{"compound": "BeHgZn2S4", "space_group": "I-42m", "method": "B3LYP+SOC", "remark": "without LO-TO splitting", "ω_max(Γ) [1/cm]": 495}
{"compound": "AlGaV2O8", "space_group": "C2/m", "method": "r2SCAN+D3(BJ)-ATM", "volume per atom [A^3/atom]": 11.0}